## Zr3TiMo4Ge4 [Pm]
PET-OMat-S (machine-learned potential) results
bulk modulus: 163 GPa

## Cd3ZnSTe3 [R3m]
r2SCAN+D3(BJ)-ATM+SOC results
remark: doubtful: it includes the strain energy of another functional's geometry
ΔHf: -0.57 eV/atom